| compound | space group | system | theory | result |
|---|---|---|---|---|
| Hf<sub>2</sub>N<sub>2</sub>Se | Immm, No. 71 | - | HSE06 | lowest photon energy hν with α ≥ 10 μm⁻¹ 4.056 eV; 589 nm reflectivity 21.32 %; n(589 nm) 2.715; extinction coefficient at 589 nm 0.000; extinction coefficient at 193 nm 1.703 |
| RbKMoCl4Br2 | C2 | -1.2% uniaxial strain along [001] | r²SCAN | largest on-site spin moment 1.501 μB; strain energy per atom 0.243 meV/atom; longitudinal stress in uniaxial tension (+) or compression (−) -0.218 GPa |
| RuRhP | F-43m | - | WC | electronic density of states near the Fermi level (within about 0.2 eV) 0.980 states/eV per atom; avg. Fermi velocity v<sub>F</sub> 4.630 10⁵ m/s |
| Fe<sub>2</sub>Hf<sub>3</sub>Si<sub>4</sub> | C2/m, No. 12 | - | PBEsol+DMFT | maximum long-time d-shell magnetic moment in the paramagnetic phase 0.256 μB; largest instantaneous d-shell moment m<sub>inst</sub> 1.673 μB; quasiparticle mass renormalisation 1.229 |